Calculated properties

Cu₂Ni₃Co in P3̄m1 | r2SCAN | states at the Fermi level per eV per atom of its element (Co 3d): 1.37 | states at the Fermi level per eV per atom of its element (Ni 3d): 1.12 | states at the Fermi level per eV per atom of its element (Cu 3d): 0.16